Simulation summary

BaCuO2 in P42/mmc
functional: r2SCAN+U, at 300 K with vibrations
r2SCAN+U volume at 300 K including vibrational effects: 15.31 Å³/atom

gamma-Br3CsSn
functional: r2SCAN+rVV10
theoretical bandgap energy: 0.9 eV